We ran GGA-PBEsol on the band of the wag of NH2 bonded to two Hf (mixed with the twist of NH2 bonded to two Hf; one mode per cell) at the reacting site before the step N-H* + SiMe3(NMe2) → N-SiMe3* + HNMe2 on aminated monoclinic HfO2(001) with 3.8 bridging NH2 and 3.8 bridging OH per square nanometre (computational cell 1.1 nm² in area) (remark: such values missed their lab check in r2SCAN+rVV10) and found that its band position (harmonic approximation) is 688 cm⁻¹.